Q: What does rev-vdW-DF2 give for the dissociation of adsorbed CH3OH into adsorbed CH2OH and H on the Rh(211) surface precovered with 1.7 MeCp ligands per nm² (surface cell area 1.78 nm²) (remark: the layer has a lower arrangement that the search missed)?
A: The TS C···H distance (bond cleavage) is 1.45 Å, the modulus of the imaginary harmonic frequency of the transition structure on a rigid slab is 827 1/cm, the total net Bader charge of the adsorbed species in the TS geometry is -0.05 e and the zero-point vibrational energy correction to the forward reaction barrier is -0.16 eV.

Task: estimate the rev-vdW-DF2 result for the reaction CH3CH(CH3)OH* → CH3CH(CH2)OH* + H* on Ru(0001) precovered with 2.5 acac per nm² (1.59 nm² cell, acac: acetylacetonate).
Answer: TS C···H distance (bond cleavage) 1.55 Å, modulus of the imaginary harmonic frequency of the transition structure on a rigid slab 795 1/cm, total net Bader charge of the adsorbed species in the TS geometry -0.14 e and zero-point vibrational energy correction to the forward reaction barrier -0.16 eV

Task: estimate the rev-vdW-DF2 result for the reaction Cu(P(CH3)3)(Cp)* → Cu(cyclo[CCHCHCHCH])(P(CH3)3)* + H* on Al/Cu-terminated θ-CuAl2(101).
Answer: TS C···H distance (bond cleavage) 1.75 Å, modulus of the imaginary harmonic frequency of the transition structure on a rigid slab 1030 1/cm, total net Bader charge of the adsorbed species in the TS geometry -1.02 e and zero-point vibrational energy correction to the forward reaction barrier -0.16 eV

Q: What does rev-vdW-DF2 give for the reaction CHOH* → COH* + H* on Al/Ru-terminated RuAl(110) (remark: the saddle is mainly another motion than the bond's breaking)?
A: The TS C···H distance (bond cleavage) is 1.14 Å, the modulus of the imaginary harmonic frequency of the transition structure on a rigid slab is 238 1/cm, the total net Bader charge of the adsorbed species in the TS geometry is -0.51 e and the zero-point vibrational energy correction to the forward reaction barrier is -0.05 eV.

Q: What does rev-vdW-DF2 give for the cleavage of adsorbed HCOOH to adsorbed COOH plus adsorbed H on Mo(110) precovered to 1.1 PhMe per nm² (surface cell area 1.75 nm²) (remark: the barrier may be too high, as the path starts above the reactants' lowest state)?
A: The TS C···H distance (bond cleavage) is 1.42 Å, the modulus of the imaginary harmonic frequency of the transition structure on a rigid slab is 572 1/cm, the total net Bader charge of the adsorbed species in the TS geometry is -1.00 e and the zero-point vibrational energy correction to the forward reaction barrier is -0.14 eV.